Within DFT (r2SCAN), Mg$_{5}$CdTe$_{2}$SSe$_{3}$ (space group Pmm2, No. 25) (remark: doubtful: the cell and its end members may not have kept one structure) is found to have an energy relative to the composition-weighted average of Mg$_{5}$CdS$_{3}$Se$_{3}$ and Mg$_{5}$CdTe$_{3}$Se$_{3}$ in their Pmm2 forms of 16.78 meV per atom.